transition-state theory on PBE0-D3(BJ) gives the gas-phase reaction Al(NMe2)3 → AlH(NMe2)2 + MeN=CH2 (remark: not checked against measurements; the saddle lies below the separated products) a log10 of the high-pressure-limit rate constant in s⁻¹ at 200 °C of -5.7, a log10 of the high-pressure-limit rate constant in s⁻¹ at 300 °C of -2.3 and a log10 of the high-pressure-limit rate constant in s⁻¹ at 400 °C of 0.1.